1. Ta2VO6 (C2/m), S substituting for O (next to 1 Ta), 1 in 24: HISS calculated widest gap near the Fermi level 3.082 eV, calculated gap between filled and empty levels 3.082 eV, net spin moment of the cell 12 μB, largest spin moment on one atom 2.486 μB
2. Ba₂LaTaO₆ (R3̄, No. 148), cerium dopant on a barium site, x_Ce = 25%: HISS (remark: doubtful) calculated widest gap near the Fermi level 3.297 eV
3. CsCdInP₂ (C2/m, No. 12), silicon dopant on a phosphorus site (3-fold site), site fraction 1/12: BEEF-vdW calculated widest gap near the Fermi level 0.723 eV, calculated gap between filled and empty levels 0.000 eV
4. cubic Hf₃N₄ (I4̄3d, No. 220), copper dopant on a hafnium site, site fraction 1/12: HSE06 calculated widest gap near the Fermi level 0.999 eV [measured: undoped Hf3N4 (cubic Th3P4 type, I-43d): band gap = 1.8 eV (nearly direct; spectroscopy combined with theory, soft X-ray spectroscopy)]